Computed values

a single P adatom on bare InP(110) was studied in r2SCAN+rVV10, where its nearest-neighbour distance to In at the saddle point for the most facile hop equals 2.69 Å, its adatom z coordinate at the saddle point of the easiest hop, with the clean surface's topmost atom at z = 0 equals 0.61 Å, its net Bader charge at the saddle point of the lowest-energy hopping path equals -0.31 e and its size of the adatom's Hirshfeld spin moment at the activated state of the easiest hop equals 0.67 Bohr magnetons.